Computed values

Within r²SCAN, MoRu (Pmma) is found to have a density of states within about 0.2 eV of the Fermi level of 1.144 states/eV per atom and a mean Fermi velocity of 3.701 10⁵ m/s. MgNY3 (Pm-3m) (-3% biaxial strain in the (001) plane) was studied in HSE06 (remark: doubtful: the average over energy may be far from the value at the Fermi level itself, and can even change the other way), where its density of states within about 0.2 eV of the Fermi level equals 0.763 states/eV per atom. Mo4Nb3Ta (Pmmm) was studied in r2SCAN+SOC (remark: doubtful), where its density of states within about 0.2 eV of the Fermi level equals 0.591 states/eV per atom. Cu2GePt3 (Cmmm) was studied in PBEsol, where its density of states within about 0.2 eV of the Fermi level equals 0.314 states/eV per atom, its shear modulus (Hill average) equals 65.77 GPa, its Young's modulus (Hill average) equals 179.4 GPa, its Poisson's ratio (Hill average) equals 0.364, its longitudinal speed of sound in a polycrystal equals 4.403 km/s and its transverse speed of sound in a polycrystal equals 2.037 km/s. Within optB88-vdW, O2SbY2 (I4/mmm) (on the lattice of Y2BiO2) is found to have a density of states within about 0.2 eV of the Fermi level of 0.141 states/eV per atom. Within r²SCAN, CdCu4Li5 (Cmmm) is found to have a density of states within about 0.2 eV of the Fermi level of 0.273 states/eV per atom. Within r2SCAN+SOC, Al4N3As (Pmm2) is found to have a density of states within about 0.2 eV of the Fermi level of 0.096 states/eV per atom. Within mBEEF, V3MoSi2 (Cmmm) is found to have a density of states within about 0.2 eV of the Fermi level of 0.799 states/eV per atom. Within LDA, AgAlZr (P-6m2) (-0.75% uniaxial strain along [0001]) is found to have a density of states within about 0.2 eV of the Fermi level of 0.727 states/eV per atom and a mean Fermi velocity of 3.478 10⁵ m/s. Within PBEsol+SOC, MoRu3Co2 (P-6m2) is found to have a density of states within about 0.2 eV of the Fermi level of 1.121 states/eV per atom, a largest spin moment on one atom of 1.154 μB and a largest orbital moment on one atom, in size of 0.068 μB. Ca3CuSr (Pm-3m) was studied in r2SCAN+rVV10 (remark: doubtful), where its density of states within about 0.2 eV of the Fermi level equals 1.062 states/eV per atom. Within PBEsol, B2 RuTi is found to have a density of states within about 0.2 eV of the Fermi level of 0.263 states/eV per atom, a mean Fermi velocity of 6.892 10⁵ m/s, a shear modulus (Hill average) of 117.2 GPa, a Young's modulus (Hill average) of 301.6 GPa, an elastic constant C11 of 452.4 GPa and an elastic constant C12 of 126.4 GPa. Ni2RuW (I4/mmm) was studied in r²SCAN, where its density of states within about 0.2 eV of the Fermi level equals 1.059 states/eV per atom, its Drude plasma energy (mean over directions) equals 4.179 eV, its Drude plasma energy (in the basal plane) equals 4.164 eV, its Drude plasma energy (along c) equals 4.211 eV, its resistivity times mean free path, ρλ (mean over directions) equals 9.508 10⁻¹⁶ Ω m² and its resistivity times mean free path, ρλ (in the basal plane) equals 9.918 10⁻¹⁶ Ω m². InNbTi2 (P4/mmm) was studied in PBEsol, where its density of states within about 0.2 eV of the Fermi level equals 0.987 states/eV per atom, its mean Fermi velocity equals 3.241 10⁵ m/s, its shear modulus (Hill average) equals 54.75 GPa, its Young's modulus (Hill average) equals 142.7 GPa, its elastic constant C11 equals 177.1 GPa and its elastic constant C12 equals 106.8 GPa. Ag3Pt5 (Cmmm) was studied in r²SCAN, where its density of states within about 0.2 eV of the Fermi level equals 0.769 states/eV per atom. Within LDA, AlCo2Ti (Fm-3m) (on the lattice of TiAg2Al) is found to have a density of states within about 0.2 eV of the Fermi level of 0.550 states/eV per atom, a mean Fermi velocity of 2.860 10⁵ m/s, a spin polarisation near the Fermi level of 67.31 % and a largest spin moment on one atom of 0.686 μB. CaInLiZr (F-43m) was studied in HSE12s+SOC, where its density of states within about 0.2 eV of the Fermi level equals 0.620 states/eV per atom, its mean Fermi velocity equals 2.573 10⁵ m/s, its shear modulus (Hill average) equals 33.20 GPa, its Young's modulus (Hill average) equals 82.07 GPa, its elastic constant C11 equals 80.68 GPa and its elastic constant C12 equals 37.38 GPa. AlScZr2 (I-4m2) was studied in HSE06, where its density of states within about 0.2 eV of the Fermi level equals 0.567 states/eV per atom and its mean Fermi velocity equals 2.594 10⁵ m/s. CN2Nb2Zr (I4mm) was studied in LDA, where its density of states within about 0.2 eV of the Fermi level equals 0.326 states/eV per atom. Within PBEsol+D3(BJ), AsCdSbSn (R3m) (+1.5% uniaxial strain along [0001]) is found to have a density of states within about 0.2 eV of the Fermi level of 0.082 states/eV per atom, an energy relative to the unstrained cell of 1.312 meV/atom and a uniaxial stress, positive in tension of 0.990 GPa. ScPd2Zn3 (P6/mmm) was studied in PBEsol, where its density of states within about 0.2 eV of the Fermi level equals 0.579 states/eV per atom, its shear modulus (Hill average) equals 48.66 GPa, its Young's modulus (Hill average) equals 129.6 GPa, its elastic constant C11 equals 182.9 GPa, its elastic constant C12 equals 94.84 GPa and its elastic constant C13 equals 90.89 GPa. GaInZr4 (I422) was studied in r²SCAN, where its density of states within about 0.2 eV of the Fermi level equals 0.939 states/eV per atom, its Drude plasma energy (mean over directions) equals 3.792 eV, its Drude plasma energy (in the basal plane) equals 3.284 eV, its Drude plasma energy (along c) equals 4.645 eV, its resistivity times mean free path, ρλ (mean over directions) equals 13.49 10⁻¹⁶ Ω m² and its resistivity times mean free path, ρλ (in the basal plane) equals 16.46 10⁻¹⁶ Ω m². As2B2InSb (Imm2) was studied in HSE06, where its density of states within about 0.2 eV of the Fermi level equals 0.181 states/eV per atom. AgGaZn2 (R3m) was studied in r2SCAN+rVV10, where its density of states within about 0.2 eV of the Fermi level equals 0.264 states/eV per atom and its mean Fermi velocity equals 10.41 10⁵ m/s. Within LDA, AuSbSe2 (R-3m) (on the lattice of InSbSe2) is found to have a density of states within about 0.2 eV of the Fermi level of 0.368 states/eV per atom and a mean Fermi velocity of 6.467 10⁵ m/s. AsGaInN (Pm) was studied in HSE06, where its density of states within about 0.2 eV of the Fermi level equals 0.098 states/eV per atom. Mo5Rh2Ta (P-4m2) was studied in OFR2 (remark: doubtful), where its density of states within about 0.2 eV of the Fermi level equals 1.160 states/eV per atom. Within LDA, La2CoSi (R3m) is found to have a density of states within about 0.2 eV of the Fermi level of 1.052 states/eV per atom and a mean Fermi velocity of 2.186 10⁵ m/s. Au2InSn (R3m) was studied in HSE06, where its density of states within about 0.2 eV of the Fermi level equals 0.365 states/eV per atom. AgSc2Sn (Fm-3m) was studied in HSE06, where its density of states within about 0.2 eV of the Fermi level equals 0.633 states/eV per atom and its mean Fermi velocity equals 3.633 10⁵ m/s. Within rVV10, Pd2TiZn3 (P4mm) is found to have a density of states within about 0.2 eV of the Fermi level of 0.540 states/eV per atom, a spin polarisation near the Fermi level of -7.80 % and a largest spin moment on one atom of 0.414 μB. Within PBEsol, SiSn (P3m1) (+2.4% biaxial strain in the (10-10) plane, other dimensions held) is found to have a density of states within about 0.2 eV of the Fermi level of 0.192 states/eV per atom, a Drude plasma energy (mean over directions) of 2.194 eV, a resistivity times mean free path, ρλ (mean over directions) of 57.67 10⁻¹⁶ Ω m², an energy relative to the unstrained cell of 12.14 meV/atom and a mean in-plane stress, positive in tension of 2.922 GPa.